First-principles data

Within r2SCAN+U, tetragonal iron(III) tantalate (space group I41md) is found to have a mass density of 7.47 g/cc and an energy relative to competing phases of 18 meV atom⁻¹. orthorhombic LaMn2B6 (space group Immm) was studied in r²SCAN, where its maximum local magnetic moment equals 2.24 μB, its magnetisation μ_0M equals 0.00 T, its absolute DOS spin polarization at E_F equals 0.00 % and its energy advantage of parallel spin alignment over the best alternative arrangement equals -129 meV per magnetic atom. Within r²SCAN, rhombohedral GdCuZn2Cr8S16 (space group R3m) is found to have a cell volume per atom of 18.5 Å^3/atom. AgAlO3 (space group Pmma) was studied in r²SCAN, where its E_f equals -1.56 eV atom⁻¹.